Q: What does SCAN give for Sc3Ag2 (P-3m1) (remark: doubtful: it includes the strain energy of another functional's geometry)?
A: The E_form is -0.18 eV per atom.

Task: estimate the DFT-HSE06 result for LiYLuF7 (Amm2, No. 38).
Answer: calculated minimum direct band gap 8.197 eV